Calculated properties

a P vacancy near the interface of Al2O3 on In-terminated InP(001), 8.0 Å into the InP from interface 1, the upper cation-terminated (001) face of InP against Al2O3, at a site bonded to 4 In; HSE06 (remark: one site in one model; a metastable level; this method missed its lab check; includes rebonding); vertical CTL from q = +1 to q = 0 with respect to the InP VBM: 1.65 eV; relaxation energy after the vertical transition from charge +1 to 0: 0.53 eV; vertical CTL from q = 0 to q = +1 with respect to the InP VBM: 0.78 eV; relaxation energy after the vertical transition from charge 0 to +1: 0.34 eV; mass-weighted structural difference between the equilibrium geometries in charge states +1 and 0: 13.5 amu^½ Å